First-principles data

At the r²SCAN level, Ba2CuGe2O7 (P-42_1m, No. 113) shows a germanium 4p occupation number per atom of 1.0, an occupied Ge 4p band center relative to the valence band maximum of -4.46 eV, an oxygen 2p occupation number per atom of 5.2 and an occupied O 2p band center relative to the valence band maximum of -2.85 eV.